Calculated properties

amorphous phase of InGaZnO4 (270 K/ps quench), Ga atom (bonded to 4 O; 2.54 Å from the defect) at interstitial H (charge -1; as H on metal; nearest metals Ga at 1.7 Å, In at 2.3 Å, Ga at 2.5 Å, Ga at 2.6 Å and Zn at 3.1 Å); r²SCAN (remark: not checked against measurements; a learned potential made the glass; usually not the lowest form at this charge; without the cell's charged background, about 0.2 eV higher per unit of positive charge; with the core hole its sign may differ); Ga 1s binding energy shift in the initial-state approximation, relative to the Ga mean in the pristine film: -0.01 eV; change in the atom's initial-state Ga 1s binding energy on introducing the defect: -0.18 eV
alpha-quartz SiO2 (space group P3221), Cr on Si's site, charge 0, spin 1, about C2 symmetry, nucleus: Si with 4 O at 1.61 to 1.62 Å, 3.13 Å from the atom with the most spin, mean of 2 alike, the higher in isotropic coupling's size of 2 such; HSE (remark: the isotropic part lacks core polarization); weakest principal silicon-29 hyperfine coupling: -3.72 MHz; ²⁹Si principal hyperfine coupling constant (intermediate in magnitude): -4.34 MHz; largest-magnitude principal value of the ²⁹Si hyperfine tensor: -6.43 MHz
reaction Rh(EtCp)(chd)(g) + 26 H2O(g) → Rh(s) + 13 CO2(g) + 69/2 H2(g), chd: 1,3-cyclohexadiene; RPBE//rev-vdW-DF2 (remark: this method missed its lab check, putting depositions too far uphill); reaction energy from total electronic energies: 10.79 eV; free energy of reaction, ΔGr, at 200 °C and a partial pressure of 1 bar for each gas: -5.79 eV; free energy of reaction, ΔGr, at 300 °C and a partial pressure of 1 bar for each gas: -7.98 eV; free energy of reaction, ΔGr, at 400 °C and a partial pressure of 1 bar for each gas: -10.26 eV
L10 GaTi; r²SCAN (remark: not checked against measurements); Sharvin conductance per unit area through the (001) plane: 0.612 ×10¹⁵ S/m²; Sharvin conductance per unit area through the (100) plane: 0.763 ×10¹⁵ S/m²; Sharvin conductance per unit area through the (110) plane: 0.830 ×10¹⁵ S/m²; Sharvin conductance per unit area through the (101) plane: 0.745 ×10¹⁵ S/m²; Sharvin conductance per unit area through the (111) plane: 0.815 ×10¹⁵ S/m²; direction-averaged specific Sharvin conductance: 0.762 ×10¹⁵ S/m²